DFT results

Compound & Symmetry & System & Method & ⟨d_NN⟩ [Å] & Slab thickness between the outermost nuclei [Å] & Minimum nearest-neighbour distance [Å] \\
\hline
Pt₂AuSn₆(10-10) slab & P-31m & 17.3 Å thick & r²SCAN & 2.647 & 15.35 & 2.586 \\